DFT results

- Zr₂IClBr₄ [Amm2, #38]: r2SCAN+D3(BJ) (remark: doubtful: the cells may differ in a second way, such as a distortion that only some of them made, so their differences needn't come from the stated change) ΔE_mix vs. Cmcm ZrIBr₂ and Cmcm ZrClBr₂ -4.283 meV per atom